crystal; symmetry; case; functional; remark; result
Ag1 Al4 Mg1; C2/m; -; TASK; -; average DOS within approximately ±0.2 eV of the Fermi level 0.322 states/eV per atom
Hf2 N4 V1 Zr1; Pmmm; -; PBEsol; -; "average DOS within approximately ±0.2 eV of the Fermi level 0.441 states/eV per atom; spin polarisation in the vicinity of the Fermi level 18.77 %; VRH shear modulus G 160.6 GPa; modulus of elasticity (Hill average) 401.8 GPa; highest spin magnetic moment among all atomic sites 1.029 μ_B; Poisson's ratio (Hill) 0.251"
Bi1 Ir1 Ti6; Pm-3; +1% (001) biaxial strain; PBEsol; -; "average DOS within approximately ±0.2 eV of the Fermi level 1.107 states/eV per atom; strain energy Es 2.610 meV atom⁻¹; ⟨σ∥⟩ (tension positive) 2.442 GPa"
AuGaO2; P63/mmc; -; optB88-vdW; -; average DOS within approximately ±0.2 eV of the Fermi level 0.107 states/eV per atom
CdAg5; P4/mmm; -; PBEsol; -; "average DOS within approximately ±0.2 eV of the Fermi level 0.271 states/eV per atom; directionally averaged bare plasma frequency 8.482 eV; in-plane Drude plasma frequency 8.486 eV; c-axis Drude plasma frequency 8.473 eV; mean ρ0 × λ over crystal directions 9.194 10⁻¹⁶ Ω m²; ρ0λ within the basal plane 8.932 10⁻¹⁶ Ω m²"
Au1 Co1 Cu1 Sn1; P3m1; P = 5 GPa; HSE06; -; "average DOS within approximately ±0.2 eV of the Fermi level 0.268 states/eV per atom; ⟨vF⟩ 6.582 10⁵ m/s"
Co1 Mg1 Ru1 Si1; F-43m; -; SCAN; -; "average DOS within approximately ±0.2 eV of the Fermi level 0.335 states/eV per atom; ⟨vF⟩ 6.780 10⁵ m/s"
Ir1 Mn1 Ni1 V1; Pmmm; -; r2SCAN+rVV10; doubtful; "average DOS within approximately ±0.2 eV of the Fermi level 0.787 states/eV per atom; ⟨vF⟩ 3.247 10⁵ m/s; spin polarisation in the vicinity of the Fermi level -33.93 %; highest spin magnetic moment among all atomic sites 3.355 μ_B"
Pd1 V5; Cmmm; P = 4.5 GPa; PBEsol; -; average DOS within approximately ±0.2 eV of the Fermi level 0.873 states/eV per atom
Nb1 Pt2; Immm; uniaxial strain ε = +1% along [010]; HSE06; -; "average DOS within approximately ±0.2 eV of the Fermi level 0.412 states/eV per atom; ⟨vF⟩ 8.002 10⁵ m/s; strain energy Es 0.911 meV atom⁻¹; uniaxial normal stress (compression negative) 2.095 GPa"
Pd2Cd3; P-3m1; -; LDA; -; average DOS within approximately ±0.2 eV of the Fermi level 0.371 states/eV per atom
Ru2 Si1; I4/mmm; with the lattice vectors of Pt2Si; HSE06; -; "average DOS within approximately ±0.2 eV of the Fermi level 0.903 states/eV per atom; ⟨vF⟩ 5.583 10⁵ m/s"
In1 N1 Pb1; P4/nmm; -; r2SCAN+rVV10; -; average DOS within approximately ±0.2 eV of the Fermi level 0.309 states/eV per atom
Co2 Mn1 Sc2 Sn1; P-3m1; -; r2SCAN; -; "average DOS within approximately ±0.2 eV of the Fermi level 0.289 states/eV per atom; spin polarisation in the vicinity of the Fermi level 46.69 %; highest spin magnetic moment among all atomic sites 3.705 μ_B"
Al2 Cu1 Pt1; Cmme; -; r2SCAN; -; average DOS within approximately ±0.2 eV of the Fermi level 0.201 states/eV per atom
Nb1 O3 Sr1; R-3c; -; HISS; -; average DOS within approximately ±0.2 eV of the Fermi level 0.230 states/eV per atom